DFT results

orthorhombic HfTiCSi (100) surface (#31), 4.6 Å thick film
functional: DFT-PBEsol
work function Φ: 3.42 eV

cubic ReSTe (001) surface (#216), 15.3 Å thick film
functional: PBE+rVV10L
work function Φ: 4.76 eV